Calculations on gaseous RhS (name: rhodium monosulfide) with binary-encounter-Bethe (BEB) theory on G0W0 levels//ωB97X-D3(BJ) (remark: not checked against measurements) yield a total electron-impact ionization cross section at 70 eV of 11.5 Å², a total electron-impact ionization cross section at 100 eV of 11.0 Å², a total electron-impact ionization cross section at 200 eV of 8.63 Å², a total electron-impact ionization cross section at 500 eV of 5.06 Å² and a total electron-impact ionization cross section at 1000 eV of 3.06 Å².

With binary-encounter-Bethe (BEB) theory on G0W0 levels//ωB97X-D3(BJ), we obtain for gaseous RuCl(CO)3 (name: tricarbonylchlororuthenium) (remark: not checked against measurements) a total electron-impact ionization cross section at 70 eV of 18.1 Å², a total electron-impact ionization cross section at 100 eV of 18.0 Å², a total electron-impact ionization cross section at 200 eV of 14.9 Å², a total electron-impact ionization cross section at 500 eV of 9.04 Å² and a total electron-impact ionization cross section at 1000 eV of 5.56 Å².

Calculations on gaseous YH(vinyl)2 (name: hydridodivinylyttrium) with binary-encounter-Bethe (BEB) theory on G0W0 levels//ωB97X-D3(BJ) (remark: not checked against measurements) yield a total electron-impact ionization cross section at 70 eV of 16.3 Å², a total electron-impact ionization cross section at 100 eV of 15.5 Å², a total electron-impact ionization cross section at 200 eV of 12.0 Å², a total electron-impact ionization cross section at 500 eV of 6.89 Å² and a total electron-impact ionization cross section at 1000 eV of 4.14 Å².

With binary-encounter-Bethe (BEB) theory on G0W0 levels//ωB97X-D3(BJ), we obtain for gaseous Rh(O2CH)2 (name: bis(formato)rhodium) (remark: not checked against measurements) a total electron-impact ionization cross section at 70 eV of 15.7 Å², a total electron-impact ionization cross section at 100 eV of 16.0 Å², a total electron-impact ionization cross section at 200 eV of 13.7 Å², a total electron-impact ionization cross section at 500 eV of 8.56 Å² and a total electron-impact ionization cross section at 1000 eV of 5.32 Å².

With binary-encounter-Bethe (BEB) theory on G0W0 levels//ωB97X-D3(BJ), we obtain for gaseous SiMe(NMe2)3 (name: tris(dimethylamino)(methyl)silane) (remark: not checked against measurements) a total electron-impact ionization cross section at 70 eV of 32.7 Å², a total electron-impact ionization cross section at 100 eV of 31.6 Å², a total electron-impact ionization cross section at 200 eV of 24.9 Å², a total electron-impact ionization cross section at 500 eV of 14.5 Å² and a total electron-impact ionization cross section at 1000 eV of 8.73 Å².

Calculations on gaseous SiMe3(vinyl) (name: vinyltrimethylsilane) with binary-encounter-Bethe (BEB) theory on G0W0 levels//ωB97X-D3(BJ) (remark: not checked against measurements) yield a total electron-impact ionization cross section at 70 eV of 18.5 Å², a total electron-impact ionization cross section at 100 eV of 17.7 Å², a total electron-impact ionization cross section at 200 eV of 13.7 Å², a total electron-impact ionization cross section at 500 eV of 7.84 Å² and a total electron-impact ionization cross section at 1000 eV of 4.71 Å².

With binary-encounter-Bethe (BEB) theory on G0W0 levels//ωB97X-D3(BJ), we obtain for gaseous ZnEt(vinyl) (name: ethyl(vinyl)zinc) (remark: not checked against measurements) a total electron-impact ionization cross section at 70 eV of 14.5 Å², a total electron-impact ionization cross section at 100 eV of 14.2 Å², a total electron-impact ionization cross section at 200 eV of 11.7 Å², a total electron-impact ionization cross section at 500 eV of 7.21 Å² and a total electron-impact ionization cross section at 1000 eV of 4.51 Å².

Calculations on gaseous TeBr (name: tellurium monobromide) with binary-encounter-Bethe (BEB) theory on G0W0 levels//ωB97X-D3(BJ) (remark: not checked against measurements) yield a total electron-impact ionization cross section at 70 eV of 9.85 Å², a total electron-impact ionization cross section at 100 eV of 8.94 Å², a total electron-impact ionization cross section at 200 eV of 6.42 Å², a total electron-impact ionization cross section at 500 eV of 3.49 Å² and a total electron-impact ionization cross section at 1000 eV of 2.05 Å².

Calculations on gaseous AsH(CF3) (name: hydrido(trifluoromethyl)arsenic) with binary-encounter-Bethe (BEB) theory on G0W0 levels//ωB97X-D3(BJ) (remark: not checked against measurements) yield a total electron-impact ionization cross section at 70 eV of 8.62 Å², a total electron-impact ionization cross section at 100 eV of 8.82 Å², a total electron-impact ionization cross section at 200 eV of 7.58 Å², a total electron-impact ionization cross section at 500 eV of 4.78 Å² and a total electron-impact ionization cross section at 1000 eV of 2.99 Å².

Calculations on gaseous FeI2(CO)3 (name: tricarbonyldiiodoiron) with binary-encounter-Bethe (BEB) theory on G0W0 levels//ωB97X-D3(BJ) (remark: not checked against measurements; a ground state's spin is unsure) yield a total electron-impact ionization cross section at 70 eV of 22.5 Å², a total electron-impact ionization cross section at 100 eV of 22.0 Å², a total electron-impact ionization cross section at 200 eV of 17.9 Å², a total electron-impact ionization cross section at 500 eV of 10.8 Å² and a total electron-impact ionization cross section at 1000 eV of 6.67 Å².

Calculations on gaseous WH4 (name: tungsten tetrahydride) with binary-encounter-Bethe (BEB) theory on G0W0 levels//ωB97X-D3(BJ) (remark: not checked against measurements) yield a total electron-impact ionization cross section at 70 eV of 7.95 Å², a total electron-impact ionization cross section at 100 eV of 7.49 Å², a total electron-impact ionization cross section at 200 eV of 5.71 Å², a total electron-impact ionization cross section at 500 eV of 3.27 Å² and a total electron-impact ionization cross section at 1000 eV of 1.96 Å².

With binary-encounter-Bethe (BEB) theory on G0W0 levels//ωB97X-D3(BJ), we obtain for gaseous BMe3(NH3) (name: amminetrimethylboron) (remark: not checked against measurements) a total electron-impact ionization cross section at 70 eV of 16.0 Å², a total electron-impact ionization cross section at 100 eV of 15.4 Å², a total electron-impact ionization cross section at 200 eV of 12.0 Å², a total electron-impact ionization cross section at 500 eV of 6.90 Å² and a total electron-impact ionization cross section at 1000 eV of 4.16 Å².

Calculations on gaseous TaPhF4 (name: tetrafluoro(phenyl)tantalum) with binary-encounter-Bethe (BEB) theory on G0W0 levels//ωB97X-D3(BJ) (remark: not checked against measurements) yield a total electron-impact ionization cross section at 70 eV of 21.2 Å², a total electron-impact ionization cross section at 100 eV of 21.5 Å², a total electron-impact ionization cross section at 200 eV of 18.1 Å², a total electron-impact ionization cross section at 500 eV of 11.2 Å² and a total electron-impact ionization cross section at 1000 eV of 6.97 Å².

With binary-encounter-Bethe (BEB) theory on G0W0 levels//ωB97X-D3(BJ), we obtain for gaseous NBr2 (name: nitrogen dibromide) (remark: not checked against measurements) a total electron-impact ionization cross section at 70 eV of 10.1 Å², a total electron-impact ionization cross section at 100 eV of 9.59 Å², a total electron-impact ionization cross section at 200 eV of 7.34 Å², a total electron-impact ionization cross section at 500 eV of 4.18 Å² and a total electron-impact ionization cross section at 1000 eV of 2.50 Å².

With binary-encounter-Bethe (BEB) theory on G0W0 levels//ωB97X-D3(BJ), we obtain for gaseous GaCl2(Me-amd) (name: dichloro(N,N'-dimethylacetamidinato)gallium) (remark: not checked against measurements) a total electron-impact ionization cross section at 70 eV of 24.3 Å², a total electron-impact ionization cross section at 100 eV of 23.7 Å², a total electron-impact ionization cross section at 200 eV of 19.1 Å², a total electron-impact ionization cross section at 500 eV of 11.4 Å² and a total electron-impact ionization cross section at 1000 eV of 7.05 Å².

With binary-encounter-Bethe (BEB) theory on G0W0 levels//ωB97X-D3(BJ), we obtain for gaseous Ti(NH2)3(NMe2) (name: triamido(dimethylamido)titanium) (remark: not checked against measurements) a total electron-impact ionization cross section at 70 eV of 22.2 Å², a total electron-impact ionization cross section at 100 eV of 21.6 Å², a total electron-impact ionization cross section at 200 eV of 17.3 Å², a total electron-impact ionization cross section at 500 eV of 10.2 Å² and a total electron-impact ionization cross section at 1000 eV of 6.21 Å².